Calculated properties

r2SCAN+rVV10 with HSE06 band edges run on GaSe on PtTe2 finished: CBO (GaSe − PtTe2) = 0.532 eV
r2SCAN+rVV10 with HSE06 band edges run on PtTe2 on HfSe2 (remark: unreliable, as it has next to no gap) finished: CBO (PtTe2 − HfSe2) = 0.701 eV
r2SCAN+rVV10 with HSE06 band edges run on PtTe2/Mo0.5W0.5Te2 vdW heterojunction finished: CBO (PtTe2 − Mo0.5W0.5Te2) = -0.206 eV
r2SCAN+rVV10 with HSE06 band edges run on LaOCl/Mo0.25W0.75Se2 vdW heterojunction finished: CBO (LaOCl − Mo0.25W0.75Se2) = 1.41 eV
r2SCAN+rVV10 with HSE06 band edges run on WSTe/PtTeS vdW heterojunction (remark: unreliable, as it has next to no gap) finished: CBO (WSTe − PtTeS) = 1.30 eV
r2SCAN+rVV10 with HSE06 band edges run on SnS2/GaS vdW heterojunction finished: CBO (SnS2 − GaS) = -1.41 eV
r2SCAN+rVV10 with HSE06 band edges run on Mo0.25W0.75Se2/WTeSe vdW heterojunction finished: CBO (Mo0.25W0.75Se2 − WTeSe) = 0.295 eV
r2SCAN+rVV10 with HSE06 band edges run on SnSe/MoSSe vdW heterojunction finished: CBO (SnSe − MoSSe) = 0.382 eV
r2SCAN+rVV10 with HSE06 band edges run on MoTe2/ZrSeS vdW heterojunction finished: CBO (MoTe2 − ZrSeS) = 1.02 eV
r2SCAN+rVV10 with HSE06 band edges run on SrFI/SiH vdW heterojunction finished: CBO (SrFI − SiH) = 0.866 eV
r2SCAN+rVV10 with HSE06 band edges run on MoTe2/In2Se3-up vdW heterojunction (remark: unreliable, as it has next to no gap) finished: CBO (MoTe2 − In2Se3-up) = 1.15 eV
r2SCAN+rVV10 with HSE06 band edges run on LaOCl/MoS2 vdW heterojunction finished: CBO (LaOCl − MoS2) = 2.00 eV